Pb4SnSe5 [R-3m] by PBEsol -> volume 28.0 Å³ per atom
MgBaPF [P4/nmm, #129] by SCAN+rVV10 -> calculated band gap 2.10 eV
Ga6AsSb5 [R3, #146] by PBEsol -> calculated band gap 0.00 eV
Ti3Y5N8 [R-3m, #166], on the lattice of Y5Zr3N8 by r²SCAN -> density of states within about 0.4 eV of the Fermi level 0.323 states/eV per atom
Ag3ClI2 [Imm2] by r²SCAN -> mean electron mass 0.23 electron masses
C18H4I4N4S4 [P-1, #2], at 2 GPa by TASK (remark: doubtful) -> mean electron mass 1.88 electron masses
Ni4PtSr [P-6m2, #187] by r²SCAN -> energy of formation -0.14 eV per atom
TlHCl2 [P21/m] by rev-vdW-DF2 (remark: without LO-TO splitting) -> top optical phonon 2338 cm⁻¹
AgGdO2 [P6_3/mmc, #194] by SevenNet-l3i5 (machine-learned potential) -> elastic constant C44 9.75 GPa, Poisson's ratio (Hill average) 0.381
Pt4Ti3 [I4/mmm, #139] by HSE06 -> calculated band gap 0.00 eV
ZrYBa2O6 [C2/m, #12], at 10 GPa by LDA (remark: doubtful: the average over energy may be far from the value at the Fermi level itself, and can even change the other way) -> density of states within about 0.2 eV of the Fermi level 1.036 states/eV per atom
BaCuOH [P4/nmm, #129] by HSE06 -> calculated band gap 0.00 eV
Co3Hf [Pm-3m, #221] by PBEsol -> bulk modulus 203 GPa
AlBN2 [P-4m2, #115], -1.5% biaxial strain in the (110) plane by PBEsol -> strain normal to the (110) plane 1.278 %
CO2 [Pbcn] by HSE06+D3 -> mean electron mass 0.71 electron masses
AlFe4Hf3 [R-3m, #166] by vdW-DF2 -> volume 15.3 Å³ per atom
Y2Co6Al3B [P-6m2], -2% uniaxial strain along [0001] by r²SCAN (remark: doubtful) -> net moment 0.30 μB per atom
Al8N2AsP3Sb2 [C2] by HSE06 -> onset of strong absorption (10 per μm) 2.567 eV, reflectance at 589 nm 29.94 %, refractive index at 589 nm 3.417, extinction coefficient at 589 nm 0.008, refractive index at 193 nm 1.797, extinction coefficient at 193 nm 2.591
AlTa2 [I4/mmm, #139] by r²SCAN -> volume 17.3 Å³ per atom
Ga6As5Sb [P3m1, #156] by MACE-MPA-0+D3(BJ) (machine-learned potential) -> bulk modulus 68 GPa
Al2MnCr [P4/mmm, #123] by LDA -> density of states within about 0.2 eV of the Fermi level 0.970 states/eV per atom, mean Fermi velocity 2.715 10⁵ m/s, spin polarisation near the Fermi level 7.99 %, largest spin moment on one atom 2.045 μB
CdSrBaP2 [Cmc2_1, #36] by LDA -> hole mass (harmonic mean over directions) 0.304 m_e
BiNaK2 [P6_3/mmc, #194] by PBEsol -> shear modulus (Hill average) 8.84 GPa, Young's modulus (Hill average) 21.80 GPa, elastic constant C11 28.50 GPa, elastic constant C12 8.96 GPa, elastic constant C13 5.81 GPa, elastic constant C33 25.05 GPa
Fe2Ni3Ge [P-3m1], at 4.5 GPa by PBEsol -> change in volume -2.284 %
CdHg3S3Te [R3m] by Stillinger-Weber (force field) (remark: without LO-TO splitting) -> top optical phonon 347 cm⁻¹
NiMoTi2 [P4/mmm, #123], on the lattice of Ti2MoPd by r²SCAN -> bulk modulus 127 GPa
VTi3N4 [Cmmm, #65], -1.5% biaxial strain in the (001) plane by r²SCAN -> lattice constant a 5.847 Å, lattice constant b 8.290 Å, lattice constant c 3.007 Å, density 5.709 g/cm³, mean distance to the nearest neighbour 2.072 Å, shortest distance from Ti to its first shell of neighbours 2.072 Å
In2F3 [C2/m, #12] by GW (G0W0@r2SCAN) -> calculated band gap 2.59 eV
TiHfCd2O6 [R3, #146], -1.5% uniaxial strain along [0001] by PET-OMat-S (machine-learned potential) -> energy relative to the unstrained cell 1.209 meV/atom, uniaxial stress, positive in tension -2.040 GPa
Mo5V3 [P4/mmm, #123] by AM05 -> density of states within about 0.2 eV of the Fermi level 0.595 states/eV per atom
cubic spinel Ge3N4, -2.4% biaxial strain in the (110) plane by AK13 -> hole mass (harmonic mean over directions) 0.955 m_e, median energy of the optical transitions 9.186 eV
Cs2AgBiCl6 double perovskite [Fm-3m], -1.5% biaxial strain in the (001) plane by PBEsol -> hole mass (harmonic mean over directions) 0.362 m_e, energy relative to the unstrained cell 2.678 meV/atom, mean in-plane stress, positive in tension -0.917 GPa